Calculated properties

Task: estimate the DFT-PBE result for a neutral silicon monovacancy in tetragonal WSi2 [No. 139] (27-atom cell).
Answer: avg. 1NN radial relaxation around the defect (+ outward, − inward) -0.012 Å and max. displacement of host atoms 0.137 Å

Q: What does DFT-PBEsol give for neutral sulfur on the copper site in CuCrS2 [No. 160] (under +3% of biaxial strain in the (0001) plane, 28-atom cell)?
A: The avg. 1NN radial relaxation around the defect (+ outward, − inward) is 0.091 Å and the max. displacement of host atoms is 0.479 Å.

Q: What does DFT-PBE give for a neutral zirconium monovacancy in BaZrO3 [No. 140] (30-atom cell)?
A: The avg. 1NN radial relaxation around the defect (+ outward, − inward) is 0.095 Å and the max. displacement of host atoms is 0.167 Å.

Task: estimate the PBE+D3(BJ) result for a neutral magnesium monovacancy (4-fold site) in MgSnO2 [No. 11] (32-atom cell).
Answer: avg. 1NN radial relaxation around the defect (+ outward, − inward) 0.142 Å and max. displacement of host atoms 0.513 Å

Q: What does DFT-PBEsol give for a neutral scandium monovacancy in YScFe4 [No. 216] (24-atom cell)?
A: The avg. 1NN radial relaxation around the defect (+ outward, − inward) is 0.004 Å and the max. displacement of host atoms is 0.383 Å.

Task: estimate the r²SCAN+D3(BJ) result for a neutral aluminum monovacancy in AlSe [No. 12] (36-atom cell).
Answer: avg. 1NN radial relaxation around the defect (+ outward, − inward) -0.425 Å and max. displacement of host atoms 1.008 Å

Q: What does DFT-PBEsol give for neutral zirconium on the titanium site in ZrTiNbN3 [No. 44] (30-atom cell)?
A: The avg. 1NN radial relaxation around the defect (+ outward, − inward) is 0.061 Å and the max. displacement of host atoms is 0.064 Å.

Task: estimate the DFT-PBE result for a neutral Al-on-B antisite (site 1 of 2) in TaAlB4 [Pmmm] (24-atom cell).
Answer: avg. 1NN radial relaxation around the defect (+ outward, − inward) 0.191 Å and max. displacement of host atoms 0.239 Å